Q: What does DFT (r2SCAN) give for a regular silicon-silicon bond near the interface of SiO₂ on Si₀.₅Ge₀.₅(001) biaxially strained to match silicon (located in Si₀.₅Ge₀.₅, interface 1 at a distance of 1.6 Å) (remark: one site in one model; one charge is only metastable; the same calculation in HSE06 missed its lab check)?
A: The +1/0 CTL relative to the Si₀.₅Ge₀.₅ VBM is -1.56 eV.

Task: estimate the r2SCAN+rVV10 result for a shorted capacitor of wurtzite AlN (0001) between O-ended IrO2(101) electrodes (8 cation planes thick, rutile IrO2 strained to fit the film, single domain, polarized from bottom to top, with one N vacancy in the outermost layer at the top interface, one per 50 Å², neutral cell) (remark: not checked against measurements; an electrode reconstructed).
Answer: vacancy formation energy E_f (N₂ reference at 0 K, no correction) 3.84 eV, Bader electron transfer from the defect to the bottom electrode atoms 0.00 and number of electrons accepted from the defect by the atoms of the top electrode itself, from Bader charge analysis 0.72

Q: What does r2SCAN+rVV10 give for a surface O atom (bonded to H and Sn, and to In of the adsorbate; donating an H bond to O; 0.1 Å above the adsorbate-free surface's top heavy atom) beside the adsorbed product of the step O-InMe2* + H2O → O-InMe(OH)* + CH4 (earlier: InMe3 binds at O-H and loses Me as CH4) on rutile SnO₂(110) hydroxylated to 4.7 terminal OH and 4.7 bridging OH per nm² (at a coverage of 0.78/nm²) (remark: the product may have lower forms)?
A: The O-H bond distance is 0.98 angstrom, the O-Sn bond distance is 2.09 angstrom, the surface–adsorbate O–In bond length is 2.14 angstrom and the H-bond distance between its own H and the accepting O atom is 2.12 angstrom.

Task: estimate the r2SCAN+rVV10 result for a Si dangling bond (backed by three Si, a centre of the Pb family) near the interface of SiO₂ on biaxially strained Si₀.₇₅Ge₀.₂₅(110) (in-plane lattice constant of Si) (0.9 Å into the Si0.75Ge0.25 from interface 1, total charge 0, reaction: Si• + H2S → Si-SH + H) (remark: one path at one site in one model; the bonds that change differ from those named; the released atom ends up bonded, not free; not checked against measurements).
Answer: ETS relative to neutral DB + H₂S(g) 0.57 eV

Q: What does G0W0@ωB97X-D3(BJ)//ωB97X-D3(BJ) give for gaseous RuI2(CO)2 (name: dicarbonyldiiodoruthenium) (remark: not checked against measurements)?
A: The binding energy of occupied level 13, counted from the highest, with levels of like energy grouped is 36.0 eV.

Q: What does DFT (r2SCAN) give for aluminum-site zirconium neighboring a hydrogen interstitial defect in wurtzite AlN (charge state -1, Cs symmetry)?
A: The average distance between the defect H atom and 2 neighboring Al atoms is 1.770 angstrom and the total magnetic moment (spin contribution) is 1 μB.

Q: What does BEEF-vdW on rev-vdW-DF2 geometries give for an ordered monolayer of the silanetriol C6H8O3Si (O-H* + R-Si(OH)3 → O-Si(OH)2R* + H2O, R = phenyl) on hydroxylated α-phase Al₂O₃ (11̄02) bearing 4.1/nm² terminal OH and 4.1/nm² bridging OH (4.11 molecules/nm², 2 per cell) (remark: not checked against measurements; the silanes aren't cross-linked; protons moved, so the layer isn't quite the equation's product)?
A: The energy of reaction per attached molecule starting from the unfunctionalised substrate and the gas (negative if downhill) is -1.76 eV.

Q: What does DFT (r2SCAN) give for B bound to the C vacancy in CZr (Fm3̄m) (B coordinated by 6 Zr, vacancy formation energy included, referenced to α-rhombohedral B and elemental C) (remark: not checked against measurements)?
A: The heat of solution without zero-point correction is 1.29 eV.